Computed values

CaPbTi2O6 (space group Pmm2) was studied in BLYP (remark: doubtful: it relaxed to a cell whose proportions differ from the given one's by over 8%), where its energy of formation equals -2.96 eV per atom.

Within revPBE, Li4MnVCo2P4 (space group I-42m) (remark: doubtful: it includes the strain energy of another functional's geometry) is found to have an energy of formation of -0.65 eV per atom.

Within RPBE, indium aluminum selenide (InAlSe3) (space group R32) (remark: doubtful: it includes the strain energy of another functional's geometry) is found to have an energy of formation of -0.51 eV per atom.

Sr3HfTaNbO9 (space group Amm2) was studied in MACE-MPA-0 (machine-learned potential), where its energy of formation equals -3.14 eV per atom.

lutetium vanadium sulfide (LuVS4) (space group I41/amd) was studied in SevenNet-0 (machine-learned potential), where its energy of formation equals -1.08 eV per atom.

scandium platinum silicide (Sc2Pt3Si2) (space group Pbam) was studied in vdW-DF-cx (remark: doubtful: it includes the strain energy of another functional's geometry), where its energy of formation equals -1.20 eV per atom.

Within r2SCAN, tungsten molybdenum carbide (WMo2C3) (space group Cm) is found to have an energy of formation of -0.21 eV per atom.

ordered Zr0.5Ti0.5Si (space group Pmn21) was studied in PBEsol (remark: doubtful: it includes the strain energy of another functional's geometry), where its energy of formation equals -0.92 eV per atom.

beryllium zinc oxide (Be2Zn3O5) (space group Imm2) was studied in MACE-MPA-0+D3(BJ) (machine-learned potential), where its energy of formation equals -2.02 eV per atom.

ordered Zn0.5Cd0.5Ni2O4 (space group I-4m2) was studied in MS2 (remark: doubtful: it includes the strain energy of another functional's geometry), where its energy of formation equals -1.17 eV per atom.

Within PBE, CuPt-type In0.5Al0.5P is found to have an energy of formation of -0.42 eV per atom.

Within WC, TiVO4 (space group Pnc2) is found to have an energy of formation of -2.86 eV per atom.